{"compound": "solid Ga(C17H32N3)(Me)2 (C17H32N3 has SMILES CCN(CC)C(=NC1CCCCC1)[N-]C1CCCCC1)", "system": "molecular crystal, space group C2/c, 2 formula units per primitive cell, hypothetical packing copied from the Al analogue", "method": "rev-vdW-DF2", "mean bond length ⟨d(Ga–N)⟩ [Å]": 2.022, "mean bond length ⟨d(Ga–C)⟩ [Å]": 1.980, "shortest intermolecular hydrogen–hydrogen contact distance [Å]": 2.16, "shortest intermolecular carbon–carbon contact distance [Å]": 3.49, "shortest intermolecular d(C···H) [Å]": 2.92}